First-principles data

Formula & Symmetry & Case & Functional & Remark & Result \\
\hline
monoclinic HfO2 & P2_1/c & point defect C_O, O sublattice position coordinated by 4 Hf atoms, mean separation 2.20 Å, total spin magnetization 1 μB (charge state -1), 0 μB (charge state -2) & r2SCAN meta-GGA & one charge is never the lowest (negative U); the host also self-traps holes; such values missed their lab check & free-to-bound emission linewidth at 0 K (hole capture in charge state -2) 0.48 eV \\
diamond cubic Si & Fd-3m & interstitial Nb, net spin 2 μB at charge +1 and 1 μB at charge 0 & HISS & such values missed their lab check & emission FWHM at 0 K for electron capture in charge state +1 0.11 eV; free-to-bound emission linewidth at 0 K (hole capture in charge state 0) 0.11 eV \\
β-Si3N4 & P63/m & interstitial H next to interstitial O, net spin 1 μB at charge -2 and 0 μB at charge -3, in a metastable form at charge -2 & r2SCAN meta-GGA & one charge is never the lowest (negative U); the pair isn't bound at some charges; such values missed their lab check & emission FWHM at 0 K for electron capture in charge state -2 0.81 eV \\